formula  symmetry  system  measured  method  remark  result
Mo5Ru  P4/mmm  -  -  hybrid DFT (HSE06)  -  DOS near E_F (about ±0.2 eV) 0.753 states/eV per atom
Ti2PdAu3  P4mm  on the lattice of Zr2PdAu3  -  DFT (LDA)  -  DOS near E_F (about ±0.2 eV) 0.712 states/eV per atom
BaZn4GeSi2  P4/mmm  -  -  HISS+SOC  -  DOS near E_F (about ±0.2 eV) 0.108 states/eV per atom
MgHfPtZn  F-43m  -1.5% biaxial strain in the (001) plane  -  TM  -  DOS near E_F (about ±0.2 eV) 0.426 states/eV per atom; mean Fermi velocity ⟨v_F⟩ 4.166 10⁵ m/s; strain energy per atom 2.279 meV/atom; average in-plane normal stress (+ tensile, − compressive) -1.427 GPa
CuSbTe  Pmn21  on the lattice of NiSbTe  -  DFT-PBEsol  -  DOS near E_F (about ±0.2 eV) 0.389 states/eV per atom; orientationally averaged unscreened plasma frequency 4.697 eV; (ρλ)_avg over directions 16.03 10⁻¹⁶ Ω m²
Sc3Sb2Se  Immm  -  -  WC  -  DOS near E_F (about ±0.2 eV) 0.392 states/eV per atom
V8Pt  I4/mmm  -  -  vdW-DF-C09  -  DOS near E_F (about ±0.2 eV) 1.017 states/eV per atom
L10 MnPd  P4/mmm  -  MnPd (CuAuI type, P4/mmm): ordered moment = 4.4 μB (for Mn, 298 K, neutron diffraction)  DFT (r2SCAN)  not the ground state  DOS near E_F (about ±0.2 eV) 0.341 states/eV per atom; near-E_F spin polarization -20.70 %; maximum local spin moment 4.247 Bohr magnetons
TiGeS2Se2  P-3m1  -  -  r2SCAN+rVV10  -  DOS near E_F (about ±0.2 eV) 0.156 states/eV per atom; G_H 23.56 GPa; Hill-averaged Young's modulus 58.94 GPa; elastic stiffness c11 140.1 GPa; elastic stiffness c12 37.63 GPa; elastic stiffness c13 10.67 GPa
In4NAs2P  R3m  -  -  DFT-PBEsol  -  DOS near E_F (about ±0.2 eV) 0.112 states/eV per atom; G_H 25.53 GPa; Hill-averaged Young's modulus 67.86 GPa; elastic stiffness c11 100.2 GPa; elastic stiffness c12 48.29 GPa; elastic stiffness c13 43.21 GPa
Ba2AuSi  R3m  -  -  SCAN  -  DOS near E_F (about ±0.2 eV) 0.690 states/eV per atom; mean Fermi velocity ⟨v_F⟩ 3.132 10⁵ m/s
ScZrRhCu  F-43m  +0.75% biaxial strain in the (001) plane  -  hybrid DFT (HSE06)  -  DOS near E_F (about ±0.2 eV) 0.574 states/eV per atom; mean Fermi velocity ⟨v_F⟩ 4.872 10⁵ m/s; strain energy per atom 1.131 meV/atom; average in-plane normal stress (+ tensile, − compressive) 1.445 GPa
B2 CoGa  -  -  -  WC  -  DOS near E_F (about ±0.2 eV) 0.707 states/eV per atom; mean Fermi velocity ⟨v_F⟩ 2.475 10⁵ m/s
NiCoAl  Cmcm  -  -  hybrid DFT (HSE06)  -  DOS near E_F (about ±0.2 eV) 0.285 states/eV per atom; near-E_F spin polarization -6.46 %; maximum local spin moment 1.973 Bohr magnetons
cubic perovskite BaMoO3  Pm-3m  +1.2% biaxial strain in the (001) plane  -  hybrid DFT (HSE06)  -  DOS near E_F (about ±0.2 eV) 0.325 states/eV per atom; strain energy per atom 1.919 meV/atom; average in-plane normal stress (+ tensile, − compressive) 2.314 GPa
NbPt3  Pm-3m  -0.5% biaxial strain in the (001) plane  -  DFT (LDA)  -  DOS near E_F (about ±0.2 eV) 1.363 states/eV per atom; mean Fermi velocity ⟨v_F⟩ 2.362 10⁵ m/s